Computed values

crystal; space group; theory; near-Fermi-level density of states (DOS, window half-width ≈ 0.2 eV) [states/eV per atom]
V4Mn; I4/m; OFR2; 1.089
Ta2RuGe2; P4/mbm; r2SCAN+SOC; 0.277